Simulation summary

Crystal, Symmetry, Theory, Magnetization M [Bohr magnetons per atom]
L12 LaPb₃, "Pm3̄m, #221", r2SCAN meta-GGA, 0.00
SiTe₂, "P3̄m1, #164", vdW-DF-cx, 0.00
ScTi₂Ru₃, "P4/mmm, #123", DFT (PBEsol), 0.00
Na₂ZnSn₄Ge, "I4̄2d, #122", r2SCAN meta-GGA, 0.00